Simulation summary

Within r²SCAN+U, SnCrO4 [C2/m, monoclinic] (absolute temperature 600 K) is found to have a median mean free path Λ of thermal energy carriers of 20 nm, a median group velocity of heat-carrying phonons of 4.0 km/s and a median lifetime of the phonons responsible for heat conduction of 4.4 ps.

Ni2Sc2O7 [Fd-3m] was studied in r²SCAN+U, where its phonon free energy at 50 K equals 79 meV per atom, its phonon free energy at 100 K equals 78 meV per atom, its phonon free energy at 200 K equals 73 meV per atom, its phonon free energy at 298 K equals 61 meV per atom, its phonon free energy at 600 K equals -8 meV per atom and its phonon free energy at 1000 K equals -153 meV per atom.

V2NbC2 [R-3m, rhombohedral] was studied in r²SCAN, where its EPC constant λ equals 0.39, its proportion of the total e-ph coupling strength λ carried by the three lowest-lying branches equals 33 %, its superconducting critical temperature T_c equals 0.48 K, its anisotropic T_c equals 0.69 K, its critical temperature T_c estimated with McMillan's equation equals 0.57 K and its Allen-Dynes superconducting critical temperature equals 0.58 K.

P-type transport in K3As [P63/mmc, hexagonal] was studied in HSE06 with spin–orbit coupling (remark: The holes are so heavy that they may hop rather than move in bands, which the calculation assumes), where its thermopower at 300 K for a doping level of 1e+18 cm⁻³ equals 829 μV K⁻¹, its thermopower at 300 K for a doping level of 1e+19 cm⁻³ equals 630 μV K⁻¹, its thermopower at 300 K for a doping level of 1e+20 cm⁻³ equals 432 μV K⁻¹ and its thermopower at 300 K for a doping level of 1e+21 cm⁻³ equals 235 μV K⁻¹.

Within r²SCAN, Hf2Ru3Sb2 [R3m] (at 600 K) is found to have a median mean free path Λ of thermal energy carriers of 20 nm, a median group velocity of heat-carrying phonons of 2.6 km/s and a median lifetime of the phonons responsible for heat conduction of 7.4 ps.

layered RhLiO2 [R-3m, rhombohedral] was studied in r²SCAN, where its one-dimensional rms displacement of Li atoms at 0 K equals 0.099 Å, its one-dimensional rms displacement of Rh atoms at 0 K equals 0.030 Å and its one-dimensional rms displacement of O atoms at 0 K equals 0.052 Å.

Sr3Ga3Ge2TaO14 [P321, trigonal] was studied in r²SCAN, where its average Sr vibrational frequency ω_av equals 132 cm^-1, its average Ga vibrational frequency ω_av equals 248 cm^-1, its average Ge vibrational frequency ω_av equals 300 cm^-1, its average Ta vibrational frequency ω_av equals 171 cm^-1 and its average O vibrational frequency ω_av equals 455 cm^-1.

CoSeO4·5H2O [P-1, triclinic] was studied in r²SCAN+U+rVV10 (remark: without LO-TO splitting), where its top zone-centre optical mode equals 3662 cm^-1.